Calculated properties

1. KTiO(BO$_3$) (space group P3): PBE V/N 13.7 Å³ per atom
2. Ti$_3$Cr$_3$SiP$_2$ (space group P-62m): r2SCAN V/N 13.7 Å³ per atom